With DFT-PBE, we obtain for CaSn₃Se₂S₂ in P4/mmm (remark: doubtful: the cell and its end members may not have kept one structure) an alloy formation enthalpy from the Pm3̄m parent compounds CaSn₃Se₄ and CaSn₃S₄ of 18.15 meV per atom.